Simulation summary

Compound, Space group, Functional, Computed smallest direct gap [eV]
Na₂CaGeCl₆, R3, r2SCAN meta-GGA, 4.442